Computed values

Within RPBE//rev-vdW-DF2, Ru(s) formation from RuO4(g) and 4 CH3CH2OH(g) with 4 CH3CHO(g) and 4 H2O(g) as by-products (remark: this method missed its lab check, putting depositions too far uphill) is found to have an E_elec(products) − E_elec(reactants) of -2.89 eV, a ΔG_rxn (200 °C, each gas at 1 bar) of -5.56 eV, a ΔG_rxn (300 °C, each gas at 1 bar) of -6.05 eV and a ΔG_rxn (400 °C, each gas at 1 bar) of -6.54 eV.
the reaction 2 MoO2Cl2(g) + 8 HCOOH(g) → Mo(s) + MoCl4(g) + 8 CO2(g) + 4 H2(g) + 4 H2O(g) was studied in optB88-vdW//rev-vdW-DF2 (remark: this method missed its lab check, putting depositions too far uphill), where its E_elec(products) − E_elec(reactants) equals 0.61 eV, its ΔG_rxn (200 °C, each gas at 1 bar) equals -4.09 eV, its ΔG_rxn (300 °C, each gas at 1 bar) equals -4.90 eV and its ΔG_rxn (400 °C, each gas at 1 bar) equals -5.72 eV.
Within optB88-vdW//rev-vdW-DF2, the reaction Rh(C2H4)2(acac)(g) + 23/4 O2(g) → Rh(s) + 2 C2H4(g) + 5 CO2(g) + 7/2 H2O(g) (acac: acetylacetonate) (remark: this method missed its lab check, putting depositions too far uphill) is found to have an E_elec(products) − E_elec(reactants) of -23.28 eV, a ΔG_rxn (200 °C, each gas at 1 bar) of -25.79 eV, a ΔG_rxn (300 °C, each gas at 1 bar) of -26.31 eV and a ΔG_rxn (400 °C, each gas at 1 bar) of -26.82 eV.
the reaction Ni(CH2CHCH2)2(g) + AlI3(g) → NiAl(s) + 3 C2H2(g) + 1/2 H2(g) + 3 HI(g) was studied in rev-vdW-DF2 (remark: this method missed its lab check, putting depositions too far uphill), where its E_elec(products) − E_elec(reactants) equals 7.60 eV, its ΔG_rxn (200 °C, each gas at 1 bar) equals 3.86 eV, its ΔG_rxn (300 °C, each gas at 1 bar) equals 3.22 eV and its ΔG_rxn (400 °C, each gas at 1 bar) equals 2.57 eV.
Within optB88-vdW//rev-vdW-DF2, the reaction MoH2Cp2(g) + 2 SiH4(g) → MoSi2(s) + 5 C2H2(g) + 5 H2(g) (remark: this method missed its lab check, putting depositions too far uphill) is found to have an E_elec(products) − E_elec(reactants) of 8.99 eV, a ΔG_rxn (200 °C, each gas at 1 bar) of 3.56 eV, a ΔG_rxn (300 °C, each gas at 1 bar) of 2.56 eV and a ΔG_rxn (400 °C, each gas at 1 bar) of 1.53 eV.
Within rev-vdW-DF2, the reaction Ir(CH2CHCH2)3(g) + 3/2 H2(g) → Ir(s) + 9/2 C2H4(g) (remark: this method missed its lab check, putting depositions too far uphill) is found to have an E_elec(products) − E_elec(reactants) of -0.16 eV, a ΔG_rxn (200 °C, each gas at 1 bar) of -1.95 eV, a ΔG_rxn (300 °C, each gas at 1 bar) of -2.33 eV and a ΔG_rxn (400 °C, each gas at 1 bar) of -2.70 eV.
the reaction Ta(N(CH3)2)5(g) + Si2H6(g) → TaSi2(s) + 5 CH3NCH2(g) + 11/2 H2(g) was studied in optB88-vdW//rev-vdW-DF2 (remark: this method missed its lab check, putting depositions too far uphill), where its E_elec(products) − E_elec(reactants) equals 5.70 eV, its ΔG_rxn (200 °C, each gas at 1 bar) equals -0.94 eV, its ΔG_rxn (300 °C, each gas at 1 bar) equals -2.12 eV and its ΔG_rxn (400 °C, each gas at 1 bar) equals -3.30 eV.
the reaction Ni(iPr-amd)2(g) + 2/3 Si3H8(g) → NiSi2(s) + 2 CH3CH(CH3)NC(CH3)NC(CH3)CH3(g) + 11/3 H2(g) (iPr-amd: N,N'-diisopropylacetamidinate) was studied in r²SCAN+rVV10//rev-vdW-DF2 (remark: this method missed its lab check, putting depositions too far uphill), where its E_elec(products) − E_elec(reactants) equals -0.51 eV, its ΔG_rxn (200 °C, each gas at 1 bar) equals -3.50 eV, its ΔG_rxn (300 °C, each gas at 1 bar) equals -4.03 eV and its ΔG_rxn (400 °C, each gas at 1 bar) equals -4.56 eV.
Within r²SCAN+rVV10//rev-vdW-DF2, the reaction 5 Al3Sc(s) + [Al(N(CH3)2)3]2(g) → 4 Al4C3(s) + AlN(s) + 5 ScN(s) + 18 H2(g) (remark: this method missed its lab check, putting depositions too far uphill) is found to have an E_elec(products) − E_elec(reactants) of -11.86 eV, a ΔG_rxn (200 °C, each gas at 1 bar) of -24.83 eV, a ΔG_rxn (300 °C, each gas at 1 bar) of -26.65 eV and a ΔG_rxn (400 °C, each gas at 1 bar) of -28.53 eV.